First-principles data

Within r²SCAN, the Cu_{Zn} defect in LiZn₂GaO₄ (I-42m) (1 in every 8 substituted) is found to have a net spin magnetisation per cell of 1 μB.